Calculated properties

Q: What does harmonic transition-state theory on RPBE//rev-vdW-DF2 give for the reaction Ru(C2H5)Cp(CO)2* → Ru(cyclo[CCHCHCHCH])(C2H5)(CO)2* + H* on Ru(10-15)?
A: The log10(kf/s⁻¹) at 200 °C is 9.2, the log10(kf/s⁻¹) at 300 °C is 9.7, the log10(kf/s⁻¹) at 400 °C is 10.1, the log10 of the reverse rate coefficient in s⁻¹ per surface site at 300 °C, for unit coverages of the reacting species is -1.1 and the log10 of the reactive sticking probability at 300 °C is -3.3.

Task: estimate the r²SCAN-D4//ωB97X-D3(BJ) result for electron-impact dissociative attachment of MoO₂ClBr gas forming MoO₂Br and Cl⁻ (remark: not checked against measurements).
Answer: thermochemical threshold Eth(0 K) 0.81 eV

Q: What does LAK on r²SCAN geometries give for InGaZnO4 (R3m) with Ti on 25% of the In sites (3.1×10²¹ cm⁻³) (crystal with Ga and Zn in separate layers, periodic array of neutral dopants, at the undoped r2SCAN lattice, no spin-orbit coupling) (remark: the same calculation in HSE06 missed its lab check; dopant states pin the Fermi level, so the carrier count is an estimate)?
A: The computed change in Eg with doping (host-like valence edge to host-like conduction edge) is 0.216 eV.

Task: estimate the transition-state theory on PBEsol result for a single Rh adatom at an In-substituted A-type step of Rh(111), with every second edge atom replaced by In (remark: the same calculation in r2SCAN+rVV10 missed its lab check on barriers; the added element's arrangement is assumed).
Answer: k_hop,down per path (T = 25 °C) 1.1e-06 s⁻¹, k_hop,down per path (T = 100 °C) 0.0050 s⁻¹, k_hop,down per path (T = 250 °C) 74 s⁻¹ and k_hop,down per path (T = 400 °C) 15000 s⁻¹